Measurements on ZnMoO4 (P-1) find a formation enthalpy of -1139.7 kJ/mol. At the r²SCAN level, triclinic ZnMoO4 shows an E_f of -1.98 eV/atom.